{"formula": "baddeleyite-type hafnium(IV) oxide", "case": "Nᵢ–Hᵢ complex, in its lowest form at each charge", "xc": "DFT-r2SCAN", "remark": "not checked against measurements", "Ω_rel at q = 0 [Å³]": 2.6, "slope of the defect formation energy versus biaxial strain in the (001) plane (tensile positive) for charge state 0 [meV/%]": -86, "strain coefficient of the formation energy for uniaxial stress along [100], tension positive, charge state q = 0 [meV/%]": 24}
{"formula": "3C-carborundum", "sg": "No. 216", "case": "Laᵢ center, in the lowest form on its migration path", "xc": "DFT-PBEsol", "remark": "not checked against measurements", "V_rel (q = +3, EF = VBM) [Å³]": 24.6, "defect relaxation volume in charge state +3 at EF = E_CBM [Å³]": 22.7}
{"formula": "aluminium", "sg": "No. 225", "case": "Sb_Al center", "xc": "DFT-r2SCAN", "relaxation volume in a 216-site supercell [Å³]": 12.9, "d_min(defect–Al) [Å]": 2.92}
{"formula": "rutile tin(IV) oxide", "case": "Naᵢ center, in the lowest form on its migration path", "xc": "DFT-PBEsol", "remark": "not checked against measurements", "V_rel (q = +1, EF = VBM) [Å³]": 8.4, "defect relaxation volume in charge state +1 at EF = E_CBM [Å³]": 17.0}
{"formula": "titanium(III) nitride", "sg": "No. 225", "case": "interstitial S diffusion, at rest S takes a site of N and pushes that atom out, at the highest saddle for diffusion in three dimensions, S next to 2 N and 2 Ti", "xc": "DFT-r2SCAN", "remark": "rough, from a coarse k-mesh", "relaxation volume ΔV_rel [Å³]": 22.2}
{"formula": "monoclinic zirconium(IV) oxide", "sg": "No. 14", "case": "Ni_Zr center, in its lowest form at each charge", "xc": "DD-r²SCAN", "remark": "not checked against measurements", "V_rel (q = -2, EF = VBM) [Å³]": 2.6, "defect relaxation volume in charge state -2 at EF = E_CBM [Å³]": 2.0}
{"formula": "diamond cubic elemental silicon", "sg": "No. 227", "case": "Ptᵢ center, in the lowest form on its migration path", "xc": "DFT-HSE06", "remark": "the same calculation in r2SCAN missed its lab check", "Ω_rel at q = 0 [Å³]": 13.7}
{"formula": "wurtzite GaN", "sg": "P63mc", "case": "Zr on Ga's site, in its lowest form at each charge", "xc": "DFT-r2SCAN", "remark": "not checked against measurements", "V_rel (q = +1, EF = VBM) [Å³]": 8.1, "defect relaxation volume in charge state +1 at EF = E_CBM [Å³]": 13.8, "rate of change of the formation energy with equibiaxial tensile strain in (001), charge +1, Fermi level at the top of the valence band [meV/%]": -217, "∂E_form/∂ε for [100] uniaxial loading with free lateral relaxation, tensile strain positive, charge +1, Fermi energy at the VBM [meV/%]": -73}
{"formula": "zinc-blende indium monophosphide", "sg": "No. 216", "case": "V_P–V_In complex, in its lowest form at each charge", "xc": "DD-r²SCAN", "V_rel (q = -2, EF = VBM) [Å³]": -30.6, "defect relaxation volume in charge state -2 at EF = E_CBM [Å³]": -58.7, "(dE_f/dε_∥)_min over orientations, (001) biaxial strain, tension positive, q = -2, EF = E_VBM [meV/%]": 98, "max. slope of formation energy vs. (001) biaxial tensile strain across orientational variants of the defect, q = -2, EF = VBM [meV/%]": 174, "rate of change of the formation energy with uniaxial-stress tensile strain along [110], q = -2, Fermi energy at the valence band edge, lowest value over orientations [meV/%]": 45, "max ∂E_form/∂ε for [110] uniaxial stress, tension positive, maximum taken over orientations, charge state q = -2, εF = VBM [meV/%]": 127}
{"formula": "ordered Hf₀.₅Zr₀.₅O₂", "sg": "No. 7", "case": "Rh_Hf center, an ordered alloy, in its lowest form at each charge", "xc": "DFT-r2SCAN", "remark": "not checked against measurements", "V_rel (q = -1, EF = VBM) [Å³]": 1.4, "defect relaxation volume in charge state -1 at EF = E_CBM [Å³]": -0.7, "rate of change of the formation energy with equibiaxial tensile strain in (001), charge -1, Fermi level at the top of the valence band [meV/%]": -4, "∂E_form/∂ε for [100] uniaxial loading with free lateral relaxation, tensile strain positive, charge -1, Fermi energy at the VBM [meV/%]": 2}
{"formula": "wurtzite AlN", "sg": "P63mc", "case": "Li on Al's site next to interstitial H, in its lowest form at each charge", "xc": "DD-r²SCAN", "remark": "not checked against measurements", "Ω_rel at q = 0 [Å³]": 5.8, "slope of the defect formation energy versus biaxial strain in the (001) plane (tensile positive) for charge state 0 [meV/%]": -108, "strain sensitivity of the defect formation energy under [100] uniaxial tensile stress, signed minimum over orientations (q = 0) [meV/%]": -59, "rate of change of the formation energy with uniaxial-stress tensile strain along [100], q = 0, highest value over orientations [meV/%]": -28}
{"formula": "corundum (aluminum(III) oxide)", "case": "V_O–Ge_Al complex, in its lowest form at each charge", "xc": "DFT-r2SCAN", "remark": "not checked against measurements", "V_rel (q = +1, EF = VBM) [Å³]": 1.5, "defect relaxation volume in charge state +1 at EF = E_CBM [Å³]": 9.5, "rate of change of the formation energy with equibiaxial tensile strain in (001), charge +1, Fermi level at the top of the valence band [meV/%]": 48, "rate of change of the formation energy with uniaxial-stress tensile strain along [100], q = +1, Fermi energy at the valence band edge, lowest value over orientations [meV/%]": -28, "max ∂E_form/∂ε for [100] uniaxial stress, tension positive, maximum taken over orientations, charge state q = +1, εF = VBM [meV/%]": 58}
{"formula": "rutile germanium(IV) oxide", "case": "V_Ge–As_Ge complex, in its lowest form at each charge", "xc": "HSEsol", "remark": "not checked against measurements", "V_rel (q = -3, EF = VBM) [Å³]": 5.7, "defect relaxation volume in charge state -3 at EF = E_CBM [Å³]": -19.3, "rate of change of the formation energy with equibiaxial tensile strain in (001), charge -3, Fermi level at the top of the valence band [meV/%]": -193, "∂E_form/∂ε for [100] uniaxial loading with free lateral relaxation, tensile strain positive, charge -3, Fermi energy at the VBM [meV/%]": -50}
{"formula": "cubic diindium trioxide", "case": "V_In–La_In complex, in the lowest form on its migration path", "xc": "DFT-PBEsol", "remark": "a rival form or path lies close; not checked against measurements", "V_rel (q = -3, EF = VBM) [Å³]": 18.5, "defect relaxation volume in charge state -3 at EF = E_CBM [Å³]": 2.6}
{"formula": "beta-trisilicon tetranitride", "sg": "No. 176", "case": "Y_Si center, in its lowest form at each charge", "xc": "DFT-HSE06", "remark": "not checked against measurements", "V_rel (q = +1, EF = VBM) [Å³]": 8.2, "defect relaxation volume in charge state +1 at EF = E_CBM [Å³]": 10.4}
{"formula": "C", "sg": "Fd-3m", "case": "interstitial Cu, in the lowest form on its migration path", "xc": "DFT-PBEsol", "remark": "a rival form or path lies close; the same calculation in r2SCAN missed its lab check", "Ω_rel at q = 0 [Å³]": 16.4}